According to scalar-relativistic r2SCAN, a free pair of neutral lutetium and lead atoms (spin treatment: unrestricted, state: lowest found) has an expectation value of S² (1 Å apart) of 0.75, an expectation value of S² (1.1 Å apart) of 0.75, an expectation value of S² (1.2 Å apart) of 0.75, an expectation value of S² (1.3 Å apart) of 0.75, an expectation value of S² (1.4 Å apart) of 0.75 and an expectation value of S² (1.5 Å apart) of 0.75. At the r2SCAN+rVV10 level, the reaction Sn* + 4 F* + 2 Hacnac(g) → Sn vacancy + SnF2(acnac)2(g) + 2 HF(g) (acnac = 4-iminopent-2-en-2-olate) at a top Sn atom (originally bonded to 6 F) on SnF4 surface with (001) orientation (in-plane supercell area: 1.65 nm2) (remark: this method missed its lab check on which materials etch) shows an overall reaction energy per atom removed of 3.46 eV. According to RPBE//r2SCAN+rVV10, the ligand transfer F* + SiI(CH3)3 → I* + SiF(CH3)3, which hands I to a top Zn atom (originally bonded to 4 F and 1 O) on fluorinated w-ZnO(10-10) (11.9 F/nm²) (in-plane supercell area: 1.34 nm2) (remark: r2SCAN+rVV10 missed its lab check on barriers; a higher saddle may lie on the way; a more strongly bound state lies off this path; the surface is metastable, as it has a lower form) has an overall barrier (largest rise from any state to a later one, desorption included) of 1.14 eV. At the DD-PBE0 on HSE06 geometries level, S on O's site in α-quartz GeO2 [P3121] (charge +1, spin 1/2, about C1 symmetry, nucleus: O with 2 Ge at 1.74 to 1.75 Å, 2.98 Å from the atom with the most spin) (remark: a lower, rearranged state exists) shows an isotropic ¹⁷O hyperfine coupling a of -9.96 MHz, an axial ¹⁷O hyperfine coupling b (A∥ = a + 2b) of -3.98 MHz, a quadrupole coupling eQVzz/h of ¹⁷O of -7.48 MHz and a net spin on the atom (in its Voronoi cell) of 0.024 electrons. According to optB86b-vdW on r2SCAN geometries, vacancy-assisted Si migration in NbC [Fm-3m] (substitutional on the C site, paired with V_C) (remark: the same calculation in r2SCAN missed its lab check) has an activation energy of diffusion at a fixed vacancy concentration of 2.50 eV. According to r2SCAN+rVV10, a rearranged form of bare C54-TiSi2(001), after adsorbing 0.6 N per nm² (in-plane supercell area: 1.57 nm2) (remark: a rebuilt layer, which a real surface needn't reach; from a provisional projection) has a mean ICOHP of the intact back bonds to Si, Ti before the modification (surface Ti bonded to 1 N of the added atoms) of -1.78 eV and a mean ICOHP of the intact back bonds to Si, Ti after the modification (surface Ti bonded to 1 N of the added atoms) of -1.67 eV. According to RPBE//r2SCAN+rVV10, the reaction Zn* + CH3CN(g) → Zn(CH3CN)* at a top Zn atom (originally bonded to 5 F) on ZnF2 surface with (110) orientation (in-plane supercell area: 1.65 nm2) (remark: not checked against measurements) has a reaction energy of the ligand's uptake of -0.52 eV. At the r2SCAN level, Rh substituting for Ti in TiB2 [P6/mmm] (chemical-potential range limited by precipitation of the pure elements or by vacancies forming spontaneously, without other compounds as competing phases) (remark: not checked against measurements; may not be converged with the cell's size) shows a solution energy (Ti-rich, Rh from bulk Rh) of 4.67 eV and a solution energy (B-rich, Rh from bulk Rh) of 1.30 eV.